{"formula": "Br₆CaPb₂", "sg": "#166", "xc": "r2SCAN+rVV10", "magnetization M [Bohr magnetons per atom]": 0.0}